[PBE0-D3(BJ)] gas-phase reaction MoOF4 + H2 → Mo(O)HF3 + HF: magnitude of the transition state's imaginary frequency = 891 cm-1, H-H distance in the transition state (breaking bond) = 1.020 Å, Mo-F distance in the transition state (breaking bond) = 2.151 Å, F-H distance in the transition state (forming bond) = 1.140 Å, Mo-H distance in the transition state (forming bond) = 1.932 Å
[r2SCAN] bulk InP (F-43m) in which 3.12% of the phosphorus sites are occupied by germanium (impurity density 6.1×10²⁰ cm⁻³), without spin-orbit coupling, r2SCAN+rVV10 cell size and shape kept as before doping, periodically spaced neutral dopants (remark: the same calculation in HSE06 missed its lab check): computed change in the band gap (undoped host with as many holes in jellium) = 0.012 eV, rise of the absorption edge (undoped host with as many holes in jellium) = 0.336 eV, optical effective mass (undoped host with as many holes in jellium) = 0.515 m_e, unscreened plasma energy (undoped host with as many holes in jellium) = 1.28 eV
[rev-vdW-DF2] reaction MoO(acac)2(OH)* → MoO2(acac)2* + H* on Mo(110), acac: acetylacetonate (remark: this method missed its lab check; the program warned about an electronic state): activation barrier from the adsorbed reactant = 1.25 eV
[r2SCAN+rVV10] SnCl₂-adsorbed hydroxylated α-Al₂O₃ (0001) surface, 15.3 bridging OH groups/nm², intact molecule, surface coverage 0.73 nm^-2 (remark: not checked against measurements): adsorption energy (negative if bound) = -1.98 eV
[DD-r2SCAN] monoclinic InGaZnO₄ (space group P2/m), W-vacancy pair (W_In–V_Zn), ordered cation arrangement, most stable geometry at each charge q (remark: the supercell may bias an open shell's anisotropy; not checked against measurements): slope of the formation energy with tensile biaxial strain in the (001) plane (charge 0) = -5 meV/%, slope of the formation energy with tensile strain under uniaxial stress along [100] (charge 0) = -40 meV/%
[RPBE//r2SCAN+rVV10] Si0.5Ge0.5(100)-(2×1), with one Cl on each dimer atom, etch step (*Ge)2(*GeCl)SiCl + HCl(g) → (*Ge)(*GeCl)SiCl2 + *GeH (HCl breaking the Si-Ge back bond), at the Si that starts bonded to Cl at 2.04, Ge at 2.38, Ge at 2.39 and Ge at 2.46 Å, whose 2.38 Å bond breaks, 1.22 nm² cell (remark: r2SCAN+rVV10 missed its lab check on barriers; one random arrangement of the alloy): activation barrier (from the adsorbed state) = 2.23 eV, transition-state energy (relative to the separated reactants) = 2.29 eV, reverse barrier = 1.21 eV, overall barrier (largest rise from any state to a later one) = 2.29 eV
[r2SCAN ΔSCF on r2SCAN+rVV10 geometries] fluorinated bixbyite In₂O₃(111) at a bridging F coverage of 3.4 nm⁻², surface F atom (bonded to 2 In; 0.3 Å below the surface's top heavy atom; one of 3 alike) (remark: its lab check passed, but had no case like this): core-level F 1s binding energy (from the vacuum level, calibrated to one measured line) = 690.41 eV
[HSE06 on r2SCAN geometries] amorphous In-Ga-Zn oxide (In:Ga:Zn = 1:1:2), O atom (neighbours Zn at 1.88 Å (which has 4 O), In at 2.18 Å (6 O), In at 2.18 Å (6 O), In at 2.27 Å (6 O); 2.42 Å from the defect) with the most spin in its sphere at interstitial H (charge 0; as H on metal; nearest metals Zn at 1.7 Å, In at 1.8 Å, Zn at 2.7 Å, Ga at 3.3 Å and In at 3.4 Å) (remark: a learned potential made the glass; the structure isn't a minimum in HSE06; this form is never the stable one in HSE06): isotropic ¹⁷O hyperfine coupling = -17.0 MHz, principal ¹⁷O hyperfine value (smallest in size) = 31.0 MHz, principal ¹⁷O hyperfine value (middle in size) = 32.0 MHz, principal ¹⁷O hyperfine value (largest in size) = -116 MHz
[RPBE on rescaled r2SCAN geometries] cubic PtAl₂ (space group Fm3̄m), H bound to the Pt vacancy, H adjacent to 2 Al, relative to the defect-free crystal and gas-phase H₂, pure Pt as reservoir for the removed Pt (remark: not checked against measurements): solution energy (without zero-point energy) = 3.72 eV, solution energy (with zero-point energy from r2SCAN) = 3.74 eV
[r2SCAN+rVV10] polar orthorhombic ZrO₂ with Ce substituting for 6.25% of the cations, Zr₃₀Ce₂O₆₄ SQS (one configuration), (111) film strained biaxially by 0%, collective polarization reversal, anions crossing the cation planes, Pbcm-mediated (remark: not checked against measurements): switching barrier = 132.7 meV per formula unit, energy of the reversed state relative to the start, with the dopants left in place = -0.1 meV per formula unit, spontaneous polarization (half the charge switched along c) = 68.2 μC/cm², spontaneous polarization (normal to the film) = 39.7 μC/cm²
[r2SCAN+rVV10] adsorbate-free (010) face of NiSi (Miller indices referred to the Pnma cell with b shortest), reaction Ru(tmm)(CO)3 → Ru(tmm)(CO)2* + CO* (Ru(tmm)(CO)3 = tricarbonyl(trimethylenemethane)ruthenium) at a full inhibitor layer of aniline (bound by aniline → C6H6N* + H*; 2.7 per nm²), less one molecule per cell,, supercell area of 1.13 nm² (remark: other bonds change too; the slab has a lower form): reacting Ru-C distance at the transition state = 2.64 Å, reacting Ru-Si distance at the transition state = 2.44 Å, reacting C-Si distance at the transition state = 1.89 Å
[r2SCAN molecular dynamics] (100)-oriented Si slab with a 2×1 reconstruction and every dimer atom singly terminated by Br, one impact of a neutral 15 eV Ar atom, incident along the normal, aimed at a point 0.1 Å from the middle of the widest gap between the top atoms, on a line that passes 1.90 Å from Si 1.2 Å below the top and 0.15 Å from Si 2.5 Å below the top, slab at 0 K (remark: one trajectory, not a mean): greatest depth of the Ar (below the host's highest atom, negative above it) = 1.15 Å, closest approach of the projectile to any Br atom = 2.64 Å, closest approach of the projectile to any Si atom = 1.86 Å